Simulation summary

## GeSi₃ (space group #115)
hybrid DFT (HSE06) results
net magnetization: 0.00 μB/atom

## BaCaCoN2 (space group P4/nmm)
DFT (r2SCAN) results
net magnetization: 0.00 μB/atom

## NaAl(CO3)(OH)2 (space group Imma)
DFT (r2SCAN) results
net magnetization: 0.00 μB/atom

## LaMoO₃ (space group #62)
hybrid DFT (HSE06) results
net magnetization: 0.00 μB/atom

## Tm₅Co₂Ag (space group #140)
DFT (r2SCAN) results
remark: 4f moments left out; the magnetic order is undecided
net magnetization: 0.03 μB/atom

## PrCo₂B₂ (space group #139)
DFT (r2SCAN) results
remark: 4f moments left out
net magnetization: 0.00 μB/atom
lab value: saturation moment per atom 0.334 μB

## HoFe₂Al (space group #51)
DFT (r2SCAN) results
remark: 4f moments left out; the magnetic order is undecided
net magnetization: 1.05 μB/atom

## half-Heusler ZrPdGe
DFT (r2SCAN) results
net magnetization: 0.00 μB/atom